Computed values

r2SCAN run on Zn3BeSe4 (P-43m, no. 215) finished: volume per atom = 21.3 Å³ per atom
r2SCAN run on CrGe2 (I4/mmm, no. 139), spin polarization neglected finished: volume per atom = 13.6 Å³ per atom
r2SCAN run on CaZrSb (P4/nmm, no. 129) finished: volume per atom = 26.8 Å³ per atom
r2SCAN run on Y4TaN5 (I4, no. 79) finished: volume per atom = 13.7 Å³ per atom